| compound | space group | case | functional | surface energy [J/m²] |
|---|---|---|---|---|
| Ba3MoN3 | P63/m | (10-11) surface, ending in Ba over Ba and N | r²SCAN+rVV10 | 0.78 |